DFT results

With rev-vdW-DF2, we obtain for atomic H adsorbed on Rh(211) precovered with 9.4 NH per nm² (1.07 nm² cell) a nearest surface Rh distance from adsorbate H of 1.74 Å.

Calculations on one CO molecule in organosilicate glass (SiCOH) with CH3/Si = 2/3 (Si27C18O45H54 model) (most stable location in one simulation box, center-to-nearest-atom distance in undisturbed glass: 2.51 Å, shortest contact: O···H 2.55 Å) with r²SCAN+rVV10 (remark: not checked against measurements; the glass is a bond-switching model) yield an E_sol (vs. free gas, < 0 if bound) of -0.20 eV and a zero-point energy (ZPE) contribution to the energy of solution of 0.03 eV.